First-principles data

monoclinic Al1 Co2 In1 O6 (P21/c)
functional: r²SCAN+U
atomic volume: 10.5 Å³/atom

monoclinic Al1 Mn1 O5 Zr1 (P21/c)
functional: r²SCAN+U
atomic volume: 10.2 Å³/atom

monoclinic Ba1 O4 Sr1 Zr1 (Cm)
functional: r²SCAN
atomic volume: 16.1 Å³/atom

ScNi2B2C (I4/mmm)
functional: r²SCAN
atomic volume: 10.0 Å³/atom

monoclinic Bi1 Cu1 O6 V1 (Pc)
functional: r²SCAN+rVV10
atomic volume: 11.2 Å³/atom

trigonal In2 Sb1 Se5 (P-3m1)
functional: r²SCAN+rVV10
atomic volume: 27.7 Å³/atom

monoclinic H1 Mo3 O6 (P21/c)
functional: r²SCAN
atomic volume: 10.1 Å³/atom

chalcopyrite BeSiAs2
functional: r²SCAN
atomic volume: 19.0 Å³/atom